First-principles data

Within r2SCAN, Co₄YB (21-31) (space group P6/mmm) is found to have a surface energy γ of 2.25 J m⁻².

Within r2SCAN, USr₃N₄ (001) (space group Fmm2) is found to have a surface energy γ of 1.11 J m⁻².

Within r2SCAN, antiperovskite SnCa₃O (110) (remark: may be polar) is found to have a surface energy γ of 1.41 J m⁻².

ordered CuTe₀.₂₅S₀.₇₅ (011) (space group Pmn2₁) was studied in r2SCAN, where its surface energy γ equals 0.40 J m⁻².

The (201) surface of CaCo2O4 (space group Pnma) (no spin) was studied in r2SCAN+U, where its surface energy γ equals 2.18 J m⁻².

Al₄CdP₄Se (001) (space group Cm) was studied in r2SCAN, where its surface energy γ equals 0.89 J m⁻².

Within r2SCAN, CuBaTeF (101) (space group P4/nmm) is found to have a surface energy γ of 0.40 J m⁻².

Within r2SCAN, Ni₄Tb₃Si₄ (114) (space group Immm) (NM calculation) is found to have a surface energy γ of 1.51 J m⁻².